PBE0-D3(BJ)//ωB97X-D3(BJ) gives gaseous Co(CH3NC(CH2)NCH3)(Me-amd) (Me-amd: N,N'-dimethylacetamidinate) (remark: the singlet is spin-contaminated, so the true gap may be twice this; a ground state's spin is unsure) an energy of the singlet relative to the quintet of 19.6 kJ/mol.